Computed values

* loss of one H atom from adsorbed CH3CHC(O)CHCHC to the Rh(211) surface, leaving CH2CHC(O)CHCHC* and H*: rev-vdW-DF2 stretched C-H bond length in the TS geometry (bond breaking) 1.51 Å, transition-state imaginary-mode wavenumber with immobile slab atoms, sign dropped 885 1/cm, Q_ads^TS (Bader, net) -0.72 e, E_ZPE(TS) − E_ZPE(IS) -0.11 eV